the gas-phase ligand exchange via proton transfer AlH(CH3)2 + (CH3)3CNH2 → Al((CH3)3CNH)(CH3)2 + H2 was studied in ωB97X-D3(BJ), where its Al-H distance (reacting bond in the first reactant) equals 1.59 Å, its Al-H Mayer bond order (reacting bond in the first reactant) equals 0.94, its Hirshfeld charge on the Al in the first reactant equals 0.55 e, its H-N distance (reacting bond in the second reactant) equals 1.02 Å and its H-N Mayer bond order (reacting bond in the second reactant) equals 0.99. the gas-phase ligand exchange AlH(C2H5)2 + SiH4 → AlH2(C2H5) + SiH3CH2CH3 was studied in ωB97X-D3(BJ), where its Al-H distance (new bond in the first product) equals 1.59 Å, its Al-H Mayer bond order (new bond in the first product) equals 0.95, its Hirshfeld charge on the Al in the first product equals 0.51 e, its Si-C distance (new bond in the second product) equals 1.87 Å, its Si-C Mayer bond order (new bond in the second product) equals 1.06 and its Hirshfeld charge on the Si in the second product equals 0.30 e.